DFT results

## antipolar orthorhombic Pbca Hf₀.₅Zr₀.₅O₂ with a barium cation fraction of 9.38% and a compensating oxygen-vacancy concentration of 4.69% of O sites, zero stress, one Zr₁₅Hf₁₄Ba₃O₆₁ special quasirandom structure (SQS)
r2SCAN+rVV10 results
volume per cation site: 34.47 Å³